Simulation summary

We ran r²SCAN+rVV10 on the band of the W-F stretch of F bonded to W (one mode per cell) at the reacting site after the step O-WF5* + H2O → O-WF4(OH)* + HF (earlier: WF6 binds at O-H and loses F as HF) on amorphous InGaZnO4 with 6.9 OH per nm² (1.2 nm² cell) (remark: such values missed their lab check in r2SCAN+rVV10; one small patch, and a learned potential made the glass; the product may have lower forms) and found that its harmonic wavenumber is 602 cm-1 and its harmonic wavenumber with D in place of H is 599 cm-1.
We ran r²SCAN with semicore states on a Ga atom (bonded to 4 O at 1.82 to 1.86 Å) in amorphous In-Ga-Zn oxide (In:Ga:Zn = 2:3:1) (defect-free, quenched sample 3) (remark: such values missed their lab check; a learned potential made the glass) and found that its quadrupole coupling C_Q of ⁷¹Ga is 10.9 MHz.
When the band of the Si-O stretch of O bonded to Hf and Si (mixed with the Hf-O stretch of O bonded to Hf and Si; one mode per cell) at the reacting site after the step O-HfI3* + H2S → O-HfI2(SH)* + HI (earlier: HfI4 binds at O-H and loses I as HI) on alpha-cristobalite SiO<sub>2</sub> (101) surface carrying 4.9 × 10¹⁴ single silanols/cm² (simulation cell of 1.6 nm²) is calculated with PBEsol (remark: not checked against measurements; the product may have lower forms; rough, from few k-points), the infrared intensity (per cell, summed over both in-plane directions) is 190 km/mol.
We ran r²SCAN-D4/SMD//B3LYP-D4 with no outer waters on the aqueous conversion of [Bi(C6H5O2)(H2O)6]²⁺ (distorted pentagonal bipyramidal, singlet, ligand bound by 1 phenolic O, protonated at phenolic O) to [Bi(C6H5O2)(H2O)4]²⁺ (pentagonal pyramidal, singlet, ligand bound by 1 phenolic O and 1 phenolic OH, protonated at coordinated phenolic O) (balanced by liquid water; ligand, in any protonation state: catecholate) (remark: not checked against measurements) and found that its standard Gibbs energy change at 25 °C is -8.5 kJ/mol.